{"compound": "ZnBa3O4", "space_group": "R-3c", "method": "PBEsol", "E_f [eV atom⁻¹]": -2.35}
{"compound": "BiTaBaO6", "space_group": "P312", "method": "PBEsol", "E_f [eV atom⁻¹]": -2.20}